C in place of N at the 180° domain wall on (21-30) in wurtzite AlN (an IDB* with a kink every 2½ cells, whose step moves those kinks, at +2% biaxial strain across the polar axis, charge -1, one defect per 82 Å² of wall) was studied in HSE06 on r2SCAN+rVV10 geometries (remark: not checked against measurements), where its barrier for the same area of wall without the defect equals 0.824 eV.

substitutional O on the N site at the 180° domain wall lying in the (10-10) plane of wurtzite AlN (inversion domain boundary of zigzag IDB* type, charge state +1, wall area per defect 93 Å², wall advancing as a flat plane) was studied in r2SCAN+rVV10 (remark: not checked against measurements), where its barrier for the same area of wall without the defect equals 3.109 eV.

an O-site vacancy at the (100)-plane 180° domain wall in Pca2₁ orthorhombic HfO2 (with the tetragonal pattern reversed and the polar layers in register, charge 0, defect at (0.25, 0.75, 0.25) of the non-polar parent's cell, 3-fold O site, one defect per 51 Å² of wall, wall moving with oxygen crossing the cation plane) was studied in r2SCAN+rVV10 (remark: not checked against measurements), where its barrier for the same area of wall without the defect equals 0.097 eV.

Ca-doped 180° (010) domain wall (Ca on the Hf site) in the polar orthorhombic Pca2_1 phase of Hf0.5Zr0.5O2 (Pbca-type DW (tetragonal-mode reversal, no polar-layer shift), alternating (001) cation planes, charge state -2, defect site (0, 0, 0) of the nonpolar parent, 53 Å² of DW per defect, DW migration with O crossing the cation plane) was studied in r2SCAN+rVV10 (remark: not checked against measurements), where its barrier for the same area of wall without the defect equals 0.743 eV.

Fe in place of Ti paired with a vacancy of O at the 180° domain wall on (100) in tetragonal PbTiO3 (with a and b clamped to SrTiO3, charge +1, defect at (0.5, 0.5, 0.5) and (0, 0.5, 0.5) of the non-polar parent's cell, one defect per 65 Å² of wall, wall moving held flat) was studied in r2SCAN+rVV10 (remark: not checked against measurements), where its barrier for the same area of wall without the defect equals 0.317 eV.

an O-site vacancy at the (010)-plane 180° domain wall in Pca2₁ orthorhombic Hf0.5Zr0.5O2 (DW with no tetragonal-mode reversal or polar-layer shift, alternating (001) cation planes, charge state +2, 4-coordinate O site at (0.25, 0.25, 0.25) of the nonpolar parent, 53 Å² of DW per defect, DW migration with O kept inside its cation tetrahedron) was studied in r2SCAN on r2SCAN+rVV10 geometries (remark: not checked against measurements), where its barrier for the same area of wall without the defect equals 0.158 eV.

Within PBEsol on r2SCAN+rVV10 geometries, polar orthorhombic Pca2₁ HfO2 with La on an Hf site paired with a vacant O site at the 180° domain wall on (100) (same tetragonal distortion in both domains, no polar-layer offset, q = +1, complex at nonpolar parent coordinates (0, 0, 0) and (0.25, -0.25, 0.25), 3-coordinate O site, 51 Å² of DW per complex, DW motion without O leaving its cation tetrahedron) (remark: not checked against measurements; depends on the cell's width) is found to have a barrier for the same area of wall without the defect of 0.321 eV.

Within PBEsol on r2SCAN+rVV10 geometries, La-doped 180° (010) domain wall (La on the Hf site) in the polar orthorhombic Pca2_1 phase of Hf0.5Zr0.5O2 (wall preserving the tetragonal pattern and polar-layer registry, alternating cation layers stacked along c, defect of charge -1 at (0, 0, 0) in the nonpolar parent cell, one per 53 Å² of wall, oxygen shifting only within its metal tetrahedron as the wall advances) (remark: not checked against measurements) is found to have a barrier for the same area of wall without the defect of 0.127 eV.

Within LDA on r2SCAN+rVV10 geometries, the N-for-O substitution at a (011)-plane 90° domain wall with head-to-tail polarization in the Pca2_1 phase of HfO2 (a twin that exchanges b and c, by the operation (a,c,b), charge -1, defect at (0.25, 0.75, 0.25) of the non-polar parent's cell, O site 3-fold in one domain and 4-fold in the other, one defect per 74 Å² of wall, wall moving with oxygen staying in its cation tetrahedron) (remark: not checked against measurements) is found to have a barrier for the same area of wall without the defect of 0.088 eV.

an Al vacancy at the 180° domain wall on (10-10) in wurtzite AlN (inversion domain boundary of zigzag IDB* type, charge state -3, wall area per defect 185 Å², wall advancing as a flat plane) was studied in LDA on r2SCAN+rVV10 geometries (remark: not checked against measurements), where its barrier for the same area of wall without the defect equals 5.791 eV.

Within r2SCAN+rVV10, polar orthorhombic Pca2₁ HfO2 with Al on an Hf site paired with a vacant O site at the 180° domain wall on (110) (with the tetragonal pattern reversed and the polar layers in register, charge +1, defect at (0, 0, 0) and (0.25, -0.25, 0.25) of the non-polar parent's cell, 3-fold O site, one defect per 73 Å² of wall, wall moving with oxygen crossing the cation plane) (remark: not checked against measurements; depends on the cell's width) is found to have a barrier for the same area of wall without the defect of 0.264 eV.

Within r2SCAN on r2SCAN+rVV10 geometries, Y in place of Hf paired with a vacancy of O at the 180° domain wall on (010) in polar orthorhombic (Pca21) Hf0.5Zr0.5O2 (with the tetragonal pattern reversed and the polar layers in register, which is locally Pbca, cations ordered in planes that alternate along c, charge +1, defect at (0, 0, 0) and (-0.25, -0.25, -0.25) of the non-polar parent's cell, 3-fold O site, one defect per 53 Å² of wall, wall moving with oxygen crossing the cation plane) (remark: not checked against measurements) is found to have a barrier for the same area of wall without the defect of 0.774 eV.

N-doped 180° (100) domain wall (N on the O site) in the polar orthorhombic Pca2_1 phase of Hf0.5Zr0.5O2 (with the tetragonal pattern reversed and the polar layers in register, cations ordered in planes that alternate along c, charge -1, defect at (0.25, 0.25, 0.25) of the non-polar parent's cell, 4-fold O site, one defect per 51 Å² of wall, wall moving with oxygen crossing the cation plane) was studied in r2SCAN+rVV10 (remark: not checked against measurements), where its barrier for the same area of wall without the defect equals 0.112 eV.

Within r2SCAN+rVV10, polar orthorhombic Pca2₁ ZrO2 with Al on an Zr site paired with a vacant O site at the 180° domain wall on (100) (with the tetragonal pattern reversed and the polar layers in register, charge +1, defect at (0, 0, 0) and (0.25, -0.25, -0.25) of the non-polar parent's cell, 3-fold O site, one defect per 51 Å² of wall, wall moving with oxygen crossing the cation plane) (remark: not checked against measurements) is found to have a barrier for the same area of wall without the defect of 0.077 eV.

a N vacancy at the 180° domain wall on (10-10) in wurtzite GaN (inversion domain boundary of zigzag IDB* type, charge state +1, wall area per defect 99 Å², wall advancing as a flat plane) was studied in r2SCAN+rVV10 (remark: not checked against measurements), where its barrier for the same area of wall without the defect equals 3.439 eV.

polar orthorhombic Pca2₁ Hf0.5Zr0.5O2 with Al on an Hf site paired with a vacant O site at the 180° domain wall on (010) (wall: locally Pbca with tetragonal pattern reversed and polar layers in register, cation order: alternating planes along c, charge: +1, defect positions: (0, 0, 0) and (0.25, -0.25, 0.25) in nonpolar parent cell, site: O (CN 3), wall area per complex: 53 Å², wall motion: O crosses cation plane) was studied in r2SCAN+rVV10 (remark: not checked against measurements), where its barrier for the same area of wall without the defect equals 0.743 eV.